Computed values

compound & space group & system & method & result \\
\hline
VMo$_3$ & Fm$\bar{3}$m & - & rSCAN & density of states within about 0.4 eV of the Fermi level 0.532 states/eV per atom; energy of mixing from Mo and V in the Im-3m structure -103.5 meV/atom \\
NaScAg$_2$Cl$_6$ & R3 & biaxially strained by +1.5% in the (0001) plane & r2SCAN & static dielectric constant 9.8 \\